HSE06 predicts that B on Ga's site next to Ga on As's site in zinc-blende GaAs (space group F-43m) (in its lowest form at each charge) (remark: the spin is unsure) has a CTL (+1/0) referenced to the valence band edge, cell volume changed hydrostatically by -1.5% of 0.186 eV, a CTL (+1/0) referenced to the valence band edge, cell volume changed hydrostatically by +1.5% of 0.219 eV, a (+1/0) transition level above the valence band maximum under +2% biaxial (001) in-plane strain, for the lowest-energy orientation of 0.045 eV, an ε(+1/0) − E_VBM for the lowest-energy orientation under [110] uniaxial stress at -1% strain of 0.125 eV and an ε(+1/0) − E_VBM for the lowest-energy orientation under [110] uniaxial stress at +1% strain of 0.194 eV. HSE06 gives a Mg-on-Hf substitution complexed with a Nb-on-Hf substitution in monoclinic hafnium dioxide (space group P2₁/c) (minimum-energy configuration at every charge state) (remark: the supercell may bias an open shell's anisotropy; its two charges lie on unlike sites or axes; not checked against measurements) a CTL (-1/-2) referenced to the valence band edge, cell volume changed hydrostatically by -1.5% of 4.357 eV, a CTL (-1/-2) referenced to the valence band edge, cell volume changed hydrostatically by +1.5% of 4.208 eV, a thermodynamic transition level ε(-1/-2) relative to the valence band maximum under -2% biaxial strain in the (001) plane of 4.445 eV, a thermodynamic transition level ε(-1/-2) relative to the valence band maximum under +2% biaxial strain in the (001) plane of 4.158 eV, a (-1/-2) charge transition level above the VBM at -1% strain under uniaxial stress along [100] of 4.327 eV and a (-1/-2) charge transition level above the VBM at +1% strain under uniaxial stress along [100] of 4.218 eV. HSE06 predicts that a substitutional Sb dopant complexed with the N interstitial in Si (silicon) (minimum-energy configuration at every charge state) has a CTL (+2/+1) referenced to the valence band edge, cell volume changed hydrostatically by -1.5% of 0.153 eV, a CTL (+2/+1) referenced to the valence band edge, cell volume changed hydrostatically by +1.5% of 0.181 eV, a (+2/+1) transition level above the valence band maximum under -2% biaxial (001) in-plane strain, for the lowest-energy orientation of 0.037 eV, a (+2/+1) transition level above the valence band maximum under +2% biaxial (001) in-plane strain, for the lowest-energy orientation of 0.031 eV, an ε(+2/+1) − E_VBM for the lowest-energy orientation under [110] uniaxial stress at -1% strain of 0.097 eV and an ε(+2/+1) − E_VBM for the lowest-energy orientation under [110] uniaxial stress at +1% strain of 0.140 eV. HSE06 gives Mg on Si's site next to Si on N's site in β-Si3N4 (space group P63/m) (in its lowest form at each charge) (remark: its two charges lie on unlike sites or axes; not checked against measurements) a CTL (+3/+1) referenced to the valence band edge, cell volume changed hydrostatically by -1.5% of 2.203 eV, a CTL (+3/+1) referenced to the valence band edge, cell volume changed hydrostatically by +1.5% of 2.171 eV, a thermodynamic transition level ε(+3/+1) relative to the valence band maximum under -2% biaxial strain in the (001) plane of 2.146 eV, a thermodynamic transition level ε(+3/+1) relative to the valence band maximum under +2% biaxial strain in the (001) plane of 2.212 eV, an ε(+3/+1) − E_VBM for the lowest-energy orientation under [100] uniaxial stress at -1% strain of 2.207 eV and an ε(+3/+1) − E_VBM for the lowest-energy orientation under [100] uniaxial stress at +1% strain of 2.193 eV. HSE06 gives a substitutional Mg dopant complexed with a substitutional S dopant in diamond (carbon) (minimum-energy configuration at every charge state) a CTL (+1/0) referenced to the valence band edge, cell volume changed hydrostatically by -1.5% of 1.078 eV, a CTL (+1/0) referenced to the valence band edge, cell volume changed hydrostatically by +1.5% of 1.010 eV, a (+1/0) transition level above the valence band maximum under -2% biaxial (001) in-plane strain, for the lowest-energy orientation of 0.995 eV, a (+1/0) transition level above the valence band maximum under +2% biaxial (001) in-plane strain, for the lowest-energy orientation of 0.773 eV, an ε(+1/0) − E_VBM for the lowest-energy orientation under [110] uniaxial stress at -1% strain of 1.041 eV and an ε(+1/0) − E_VBM for the lowest-energy orientation under [110] uniaxial stress at +1% strain of 0.984 eV. HSE06 gives a Sc-on-Hf substitution complexed with the H interstitial in ordered Hf₀.₅Zr₀.₅O₂ (space group Pc) (atomically ordered alloy, global-minimum geometry for each charge state q) (remark: the supercell may bias an open shell's anisotropy; not checked against measurements) a CTL (+1/0) referenced to the valence band edge, cell volume changed hydrostatically by -1.5% of 0.536 eV, a CTL (+1/0) referenced to the valence band edge, cell volume changed hydrostatically by +1.5% of 0.560 eV, a thermodynamic transition level ε(+1/0) relative to the valence band maximum under -2% biaxial strain in the (001) plane of 0.561 eV, a thermodynamic transition level ε(+1/0) relative to the valence band maximum under +2% biaxial strain in the (001) plane of 0.540 eV, a (+1/0) charge transition level above the VBM at -1% strain under uniaxial stress along [100] of 0.545 eV and a (+1/0) charge transition level above the VBM at +1% strain under uniaxial stress along [100] of 0.551 eV.